Simulation summary

Pbcn-phase HfO2 (epitaxially strained to the (111) plane of the polar phase at +2% biaxial strain, in its own lowest-energy orientation) was studied in HSE06 on r2SCAN+rVV10 geometries (remark: not checked against measurements), where its ΔE relative to the polar Pca2_1 film equals 9.3 meV per formula unit.